Computed values

r2SCAN predicts that BeTe [F4̄3m] (sheared along [11̄0] on (111), cell otherwise free to relax) has a true shear stress τ at γ = 38.5% of 7.88 GPa and a true shear stress τ at γ = 40.2% of 7.61 GPa.